Calculated properties

Task: estimate the MACE-MPA-0 (machine-learned potential) result for monoclinic CuBiO$_{2}$ (C2/m).
Answer: bulk modulus B 50 GPa

Task: estimate the MACE-MPA-0 (machine-learned potential) result for trigonal Ta$_{2}$ZrSi$_{3}$C$_{6}$ (P3m1).
Answer: mean atomic volume 13 Å³ per atom

Q: What does PBEsol give for rhombohedral InGa$_{3}$As$_{2}$Sb$_{2}$ (R3m) ((11$\bar{2}$0) plane strained biaxially by +1.5%)?
A: The total energy per atom referenced to zero strain is 4.277 meV/atom and the direction-averaged in-plane stress σ$_{ip}$ (positive for tension) is 1.666 GPa.

Task: estimate the rVV10 result for triclinic Zr$_{3}$PtS$_{4}$Se$_{2}$Te$_{2}$ (P1).
Answer: bulk modulus B 31 GPa

Task: estimate the LDA result for orthorhombic CsRb$_{4}$Cl$_{5}$ (Immm) (remark: doubtful: it includes the strain energy of another functional's geometry).
Answer: heat of formation -2.1 eV atom⁻¹

Task: estimate the r²SCAN+rVV10 result for Co2NiGe2 (R3m) (remark: doubtful: it includes the strain energy of another functional's geometry).
Answer: heat of formation 0.0 eV atom⁻¹

Task: estimate the r²SCAN-L result for tetragonal ZrTaW$_{2}$Ge$_{2}$ (P4mm).
Answer: heat of formation -0.2 eV atom⁻¹

Task: estimate the r2SCAN result for tetragonal Mg$_{4}$RhAu (P4/mmm) (same cell size and shape as Mg$_{4}$RhCu).
Answer: density of states N(E) averaged over approximately E$_{F}$ ± 0.2 eV 0.244 states/eV per atom, Drude plasma energy ħω_p averaged over directions 5.755 eV, ab-plane unscreened plasma frequency 6.001 eV, c-axis unscreened plasma energy 5.227 eV, bulk resistivity × MFP, directional mean 14.61 10⁻¹⁶ Ω m² and ρλ perpendicular to the c-axis 13.21 10⁻¹⁶ Ω m²

Q: What does r²SCAN+D3(BJ)-ATM give for YGa2Ge2 (I4/mmm)?
A: The calculated bandgap is 0.0 eV.

Task: estimate the vdW-DF2 result for rhombohedral Na$_{3}$Ag$_{3}$Sb$_{2}$ (R$\bar{3}$m).
Answer: mean atomic volume 28 Å³ per atom

Q: What does HSE06 give for AlP (P42/mnm)?
A: The calculated bandgap is 2.5 eV.
Experimentally, AlP (zinc blende, F-43m) has a band gap of 2.43 eV (298 K).

Task: estimate the r²SCAN+SOC result for trigonal Hf$_{2}$N (P$\bar{3}$m1).
Answer: density of states N(E) averaged over approximately E$_{F}$ ± 0.2 eV 0.681 states/eV per atom and average Fermi velocity 3.383 10⁵ m/s

Q: What does BEEF-vdW give for tetragonal LaSc$_{2}$Ni (P4/mmm)?
A: The lowest zone-centre optic mode frequency (negative when imaginary) is 103.8 cm⁻¹.

Task: estimate the r2SCAN result for Sr2HfO4 (Pbam) (+3% biaxial strain in the (001) plane, other dimensions held).
Answer: lowest zone-centre optic mode frequency (negative when imaginary) 47.52 cm⁻¹

Task: estimate the rev-vdW-DF2 result for monoclinic TiPt$_{3}$S$_{3}$Se$_{5}$ (Pm).
Answer: heat of formation -0.6 eV atom⁻¹

Task: estimate the r2SCAN result for rhombohedral La$_{2}$CoSn (R3m) ((11$\bar{2}$0) plane strained biaxially by +1.6%).
Answer: lowest zone-centre optic mode frequency (negative when imaginary) 84.19 cm⁻¹

Task: estimate the mTASK result for monoclinic ScSbO$_{4}$ (P2$_{1}$/c).
Answer: hole effective mass (harmonic mean over directions) 1.852 mₑ

Q: What does PBEsol give for Hf3TiP4 (P3m1) (at 2.5 GPa)?
A: The mean atomic volume is 17 Å³ per atom.

Q: What does HSE06 give for hexagonal Sn$_{2}$PbSi (P$\bar{6}$m2) (uniaxially strained by -3% along [0001], zero transverse strain)?
A: The lowest zone-centre optic mode frequency (negative when imaginary) is 18.85 cm⁻¹.

Task: estimate the HSE06 result for Pt3Ni2Au (P4/mmm) (at 5 GPa).
Answer: magnetic moment 0.5 Bohr magnetons per atom

Q: What does LDA give for tetragonal Zr$_{2}$MoAu (P4/mmm)?
A: The mean atomic volume is 18 Å³ per atom.

Task: estimate the PET-MAD-S 1.6 (machine-learned potential) result for tetragonal ZnTaN$_{2}$ (I4$_{1}$/amd).
Answer: lowest zone-centre optic mode frequency (negative when imaginary) 84.07 cm⁻¹

Task: estimate the PBEsol result for tetragonal Ca$_{2}$ZnGa$_{3}$Al$_{4}$ (P$\bar{4}$m2).
Answer: bulk modulus B 63 GPa

Task: estimate the HSE06 result for tetragonal BeCu$_{2}$Br$_{4}$ (I$\bar{4}$2m).
Answer: electron band mass 0.29 mₑ